Simulation summary

DFT-r2SCAN predicts that the (0 0 1) surface of As2GeO5 (Pbcn, orthorhombic) has a surface formation energy of 0.1 J m-2.

DFT-r2SCAN predicts that the (2 1 0) surface of BaO6RhSrTa (F-43m, cubic) (remark: may be polar) has a surface formation energy of 1.7 J m-2.

DFT-r2SCAN predicts that the (10-14) surface of AlCoLa2O6 (R-3, rhombohedral) (NSP calculation) has a surface formation energy of 1.6 J m-2.

DFT-PBEsol predicts that the (1 1 0) surface of N3Ni3Pt6Ti7 (Pm-3m, cubic) (NSP calculation) has a surface formation energy of 2.5 J m-2.

DFT-r2SCAN gives the (001) surface of Cu2CdSiS4 (I-42m) a surface formation energy of 0.4 J m-2.

DFT-r2SCAN predicts that the (001) surface of Li8Ag32IF39 (P4) has a surface formation energy of 0.3 J m-2.

r2SCAN+rVV10 predicts that the (10-14) surface of NaInTe2 (R-3m) has a surface formation energy of 0.3 J m-2.

DFT-r2SCAN predicts that the (0001) surface of CLaO4Rb (P-6m2, hexagonal) has a surface formation energy of 0.7 J m-2.

DFT-r2SCAN predicts that the (10-10) surface of Al3CuTi5 (P6_3/mcm, hexagonal) has a surface formation energy of 1.8 J m-2.

DFT-r2SCAN gives the (2 1 1) surface of Ca5Pt3 (I4/mcm, tetragonal) (remark: perhaps lowered by a distortion) a surface formation energy of 0.7 J m-2.

DFT-r2SCAN gives the (0 0 1) surface of Gd5Sb3Sr2Te4 (I4/mmm, tetragonal) a surface formation energy of 0.3 J m-2.

r2SCAN+rVV10 predicts that the (0 1 1) surface of CF5NS2 (P-1, triclinic) has a surface formation energy of 0.1 J m-2.

DFT-r2SCAN gives the (1 1 0) surface of BaIrSb2 (Cmcm, orthorhombic) a surface formation energy of 0.7 J m-2.

DFT-r2SCAN predicts that the (1 0 1) surface of Nb4O14Ru3 (P4_2/mnm, tetragonal) has a surface formation energy of 1.4 J m-2.

DFT-r2SCAN predicts that the (1 1 0) surface of NSc2TlY (P4/mmm, tetragonal) has a surface formation energy of 1.5 J m-2.

r2SCAN+rVV10 gives the (0 1 1) surface of O2SrZn (Pnma, orthorhombic) a surface formation energy of 1.4 J m-2.

DFT-r2SCAN predicts that the (0 1 0) surface of Li4N3Ta (Ibca, orthorhombic) (remark: may be polar) has a surface formation energy of 1.6 J m-2.

DFT-r2SCAN predicts that the (0001) surface of Ba5FO12V3 apatite (remark: may be polar) has a surface formation energy of 1.1 J m-2.

r2SCAN+rVV10 gives the (1 1 2) surface of Cs2IN3 (P4/mbm, tetragonal) a surface formation energy of 0.2 J m-2.

DFT-r2SCAN predicts that the (100) surface of CaAs2O6 (C2/c) has a surface formation energy of 0.6 J m-2.

r2SCAN+rVV10 gives the (0 0 1) surface of HfO4Zr (P-4m2, tetragonal) a surface formation energy of 1.7 J m-2.

DFT-r2SCAN gives the (01-15) surface of Cu6GaGe (R-3m, rhombohedral) a surface formation energy of 1.3 J m-2.

DFT-r2SCAN gives the (1-10) surface of W4Te11SeO48 (P-1) a surface formation energy of 1.1 J m-2.

DFT-r2SCAN predicts that the (0 0 1) surface of Ag15Cd8CuGe8Se32 (P1, triclinic) has a surface formation energy of 0.3 J m-2.